Calculated properties

- Mg2Ni [No. 225]: LDA N(E) within ~0.2 eV of EF 0.370 states/eV per atom, average Fermi velocity 7.942 10⁵ m/s, ΔE (vs. P6222 phase) 238.5 meV atom⁻¹
- TaMnFe [No. 38], ε_[100] = -3%, uniaxial: r2SCAN magnetic moment 1.0 Bohr magnetons per atom